compound	symmetry	system	theory	remark	p-orbital spin population in the atom's PAW sphere [electrons]
HfSiO4	I41/amd	vacancy of Hf, charge +1, spin 1/2, about C1 symmetry, nucleus: O with 1 Si at 1.70 Å and 1 Hf at 2.34 Å, with the most spin	HSE06 hybrid DFT	the state is in doubt	0.696
monoclinic HfO2	P21/c	Cr on Hf's site, charge -1, spin 3/2, about C1 symmetry, nucleus: O with 3 Hf at 2.07 to 2.12 Å, 2.75 Å from the atom with the most spin	HSE06 hybrid DFT	-	0.009
α-quartz SiO2	No. 154	oxygen–silicon divacancy (V_{O}–V_{Si}), charge +1, spin 1/2, about C1 symmetry, nucleus: O with 1 O at 1.32 Å and 1 Si at 1.89 Å, 1.32 Å from the atom with the most spin	HSE06 hybrid DFT	this charge is never the stable one	0.358
InGaZnO4	No. 10	tin–vacancy complex (Sn_{Ga}–V_{Ga}), Ga and Zn ordered in rows, charge -1, spin 1/2, about C1 symmetry, nucleus: O with 1 Ga at 1.88 Å and 1 Zn at 1.99 Å, with the most spin	HSE06 hybrid DFT	this charge is never the stable one	0.662
α-Al2O3	R-3c	N on O's site next to interstitial H, charge -1, spin 1/2, about C1 symmetry, nucleus: O with 4 Al at 1.87 to 1.99 Å and 1 H at 2.04 Å, 2.04 Å from the atom with the most spin	HSE06 hybrid DFT	this charge is never the stable one	0.042
β-Si3N4	-	silicon–hydrogen complex (Si_{N}–H_{i}), charge -1, spin 1/2, on the N site with 3 Si at a mean 1.74 Å, about C1 symmetry, nucleus: N with 3 Si at 1.72 to 1.77 Å, 3.63 Å from the atom with the most spin	HSE06 hybrid DFT	this charge is never the stable one	0.016
wurtzite AlN	No. 186	nitrogen-on-aluminum antisite (N_{Al}), charge -1, spin 1/2, about Cs symmetry, nucleus: N with 1 N at 1.45 Å and 3 Al at 1.92 to 2.06 Å, 1.45 Å from the atom with the most spin, mean of 2 alike	HSE06 hybrid DFT	-	0.057
ordered Hf0.5Zr0.5O2	No. 7	lanthanum substituting for zirconium (La_{Zr}), polar orthorhombic phase, Hf and Zr in alternate (001) planes, charge +1, spin 1, about C1 symmetry, nucleus: O with 2 Zr at 2.15 to 2.22 Å, 1 Hf at 2.23 Å and 1 O at 2.31 Å, with the most spin	HSE06 hybrid DFT	a lower, rearranged state exists; the defect's images may have set the spin's place	0.505
beta-Ga2O3	-	magnesium–hydrogen complex (Mg_{Ga}–H_{i}), charge +1, spin 1/2, on the Ga site with 6 O at a mean 2.00 Å, about C1 symmetry, nucleus: O with 2 Ga at 1.92 to 2.11 Å and 1 Mg at 2.13 Å, with the most spin	HSE06 hybrid DFT	-	0.697